DFT results

| Crystal | Space group | Case | Theory | Remark | Result | measured |
|---|---|---|---|---|---|---|
| cubic perovskite potassium bismuthate | Pm-3m, cubic | - | DFT (r2SCAN) | - | calculated bandgap 0.00 eV | KBiO3 (phase not stated): band gap = 2.04 eV |
| ScZrBi | I4/mmm | - | DFT (r2SCAN) | - | shear elastic modulus 35 GPa; modulus of elasticity 91 GPa | - |
| NaTa3BS4 | Pm, monoclinic | - | DFT (r2SCAN) | - | volume 18.4 A^3/atom | - |
| Ca2CuZn2P3 | P63/mmc, hexagonal | - | hybrid DFT (HSE06) | - | net spin moment 0.00 μB per atom | - |
| CeHgV2O8 | I-4m2 | - | hybrid DFT (HSE06) | - | calculated smallest direct band-gap energy E_g,dir 3.19 eV | - |
| MgCoNi | Amm2 | - | DFT (r2SCAN) | - | formation energy per atom -0.07 eV/atom | - |
| Cs2AgCl4 | Cmmm, orthorhombic | - | HSEsol | - | net spin moment 0.00 μB per atom | - |
| RbKTe | P4/nmm | - | hybrid DFT (HSE06) | - | calculated smallest direct band-gap energy E_g,dir 2.68 eV | - |
| LuAP (LuAlO3) | R-3, rhombohedral | - | DFT (PBEsol) | - | volume 11.2 A^3/atom | - |
| Li3InF6 | R3, rhombohedral | - | DFT (PBE) | - | theoretical density 3.69 g/cm³; decomposition energy ΔE_d (compound minus competing phases) 12 meV/atom; E_coh 4.17 eV/atom | - |
| CsAu5Si2P8 | Pm, monoclinic | - | DFT (r2SCAN) | - | calculated bandgap 0.40 eV | - |
| Ba4Zr5O14 | Cmmm, orthorhombic | - | DFT (r2SCAN) | - | net spin moment 0.00 μB per atom | - |
| Cr2OsO6 | P42/mnm, tetragonal | - | r2SCAN+U | - | formation energy per atom -1.87 eV/atom | - |
| TiNiSi | P-62m, hexagonal | - | DFT (r2SCAN) | the magnetic order is undecided | maximum local magnetic moment 0.07 Bohr magnetons; saturation magnetisation μ_0M_s 0.05 T; magnitude of the spin polarisation P at the Fermi energy 19 %; ferromagnetic stabilization energy relative to the lowest competing magnetic order 1 meV per magnetic atom | - |
| Mn2VBr6 | Pnnm, orthorhombic | - | r2SCAN+U+rVV10 | - | max. AM spin splitting 0.17 eV; average altermagnetic spin splitting 0.008 eV; energy of the lowest non-altermagnetic order relative to the lowest altermagnetic order 3.6 meV per magnetic atom | - |
| Nb2BN | Cmcm, orthorhombic | - | DFT (r2SCAN) | - | volume 11.0 A^3/atom | - |
| Na2MgPdH4 | P4/mmm, tetragonal | - | r2SCANh | - | calculated bandgap 0.34 eV | - |
| MgBe2As2 | P-3m1, trigonal | - | hybrid DFT (HSE06) | - | calculated smallest direct band-gap energy E_g,dir 3.16 eV | - |
| ilmenite NiMnO3 | - | - | PBE+U | - | net spin moment 0.20 μB per atom | saturation moment per atom = 0.14 μB (ilmenite, approximate, per formula unit) |
| KGdPdO3 | C2/m, monoclinic | - | r2SCAN+rVV10 | - | formation energy per atom -2.21 eV/atom | - |
| Zr2SbP | P63/mmc, hexagonal | - | DFT (r2SCAN) | - | theoretical density 6.53 g/cm³; E_coh 5.62 eV/atom; total density of states (TDOS) at E_F 0.249 per eV per atom | - |
| KCuZnF6 | F-43m | - | hybrid DFT (HSE06) | - | volume 13.4 A^3/atom | - |
| CaMnTeO6 | P312, trigonal | - | DFT (r2SCAN) | - | theoretical density 4.75 g/cm³; decomposition energy ΔE_d (compound minus competing phases) -63 meV/atom; E_coh 4.78 eV/atom | - |
| ScFe2B2 | I4/mmm, tetragonal | nonmagnetic calculation | DFT (r2SCAN) | - | theoretical density 5.82 g/cm³; E_coh 5.44 eV/atom; total density of states (TDOS) at E_F 1.06 per eV per atom | - |
| Ni4SnSi3 | Pm | - | DFT (r2SCAN) | - | volume 13.1 A^3/atom | - |
| AcRhGe3 | I4mm, tetragonal | - | DFT (r2SCAN) | - | theoretical density 8.79 g/cm³; decomposition energy ΔE_d (compound minus competing phases) -69 meV/atom; E_coh 4.89 eV/atom; total density of states (TDOS) at E_F 0.31 per eV per atom | - |
| L10 PtZn | - | - | DFT (r2SCAN) | - | shear elastic modulus 72 GPa; modulus of elasticity 192 GPa | - |
| ZrTiSb | I4/mmm, tetragonal | - | DFT (r2SCAN) | - | theoretical density 7.01 g/cm³; total density of states (TDOS) at E_F 0.57 per eV per atom | - |
| silicon oxide phosphate (Si5O(PO4)6) | R-3, rhombohedral | - | DFT (r2SCAN) | - | theoretical density 2.79 g/cm³; decomposition energy ΔE_d (compound minus competing phases) -10 meV/atom; E_coh 5.79 eV/atom | - |
| Cs6PtSeI2 | P4mm | - | hybrid DFT (HSE06) | - | calculated bandgap 2.45 eV | - |
| DyPtP | P-6m2, hexagonal | - | DFT (PBE) | - | theoretical density 11.23 g/cm³; decomposition energy ΔE_d (compound minus competing phases) -82 meV/atom; total density of states (TDOS) at E_F 0.39 per eV per atom | - |
| SrNiSn | P21/c, monoclinic | - | DFT (r2SCAN) | - | net spin moment 0.00 μB per atom | - |